Pb$_{6}$ZnSTe$_{6}$ (R3m); r2SCAN; orientationally averaged effective hole mass (harmonic average): 0.930 m0
CsCl-type ScPt; optB88-vdW; electronic density of states near the Fermi level (within about 0.2 eV): 0.636 states/eV per atom; Fermi-surface average of v$_{F}$: 6.787 10⁵ m/s; G$_{VRH}$: 43.28 GPa; isotropic Young's modulus in the Voigt–Reuss–Hill (VRH) scheme: 118.0 GPa; second-order elastic constant C$_{11}$: 183.2 GPa; second-order elastic constant C$_{12}$: 123.3 GPa
CsLiHgF$_{6}$ (P312); r2SCAN+D3(BJ)-ATM; electronic density of states near the Fermi level (within about 0.2 eV): 1.088 states/eV per atom
LiCdSeCl (R3m); PBEsol; direction-averaged n(0): 2.162
ordered Rb$_{0.5}$K$_{1.5}$ZnAsH (Pm), -3.6% strain along the [001] axis, no transverse cell relaxation; PBEsol; static dielectric constant ε$_{0}$: 10.0
Cu$_{3}$Sn (P6$_{3}$/mmc), +3% (11-20) biaxial strain, out-of-plane dimension fixed; LDA (VWN); electronic density of states near the Fermi level (within about 0.2 eV): 0.295 states/eV per atom
AgHg$_{2}$GaSe$_{4}$ (I-42m); r2SCAN; calculated density: 6.837 g/cm³; nearest-neighbor distance averaged over all atoms: 2.517 angstrom; length of lattice vector a: 6.093 angstrom; lattice constant c: 11.71 angstrom; average nearest-neighbor distance at the 4-coordinate Hg site: 2.675 angstrom
HfB (Cmcm); MS-B86bl; electronic density of states near the Fermi level (within about 0.2 eV): 0.509 states/eV per atom; Fermi-surface average of v$_{F}$: 4.410 10⁵ m/s
MgSc$_{2}$SiN$_{4}$ (I-42m); RS-DDH; computed band gap: 3.95 eV
GaAl$_{2}$BSb$_{4}$ (R3m); PET-OMat-S (machine-learned potential); E$_{f}$: 0.11 eV atom⁻¹
Cu$_{2}$HgIn$_{2}$S$_{5}$ (Cm); PET-OMAD-S (machine-learned potential); bulk elastic modulus: 68 GPa
ScGeSb (P4/nmm); HSE06; E$_{f}$: -0.55 eV atom⁻¹
YGa$_{2}$AlAs$_{4}$ (I-42m); HSE06; computed band gap: 1.46 eV
CdI2-type HfSe$_{2}$, uniaxial [1-100] strain of -1.6%; vdW-DF3-opt1; min. optical phonon freq. at Γ (imag. as negative): 93.26 cm^-1
Si7Ge9 (P3m1); HISS; computed band gap: 1.04 eV
NiAgGaAl (F-43m); GAM; bulk elastic modulus: 116 GPa